Task: estimate the HSE03 result for C₁₁H₇AuIN (P1̄, triclinic) (at 4 gigapascals).
Answer: calculated band gap 2.8 eV

Q: What does r²SCAN give for In₇P₂As₄Sb (R3m, rhombohedral)?
A: The calculated band gap is 0.0 eV.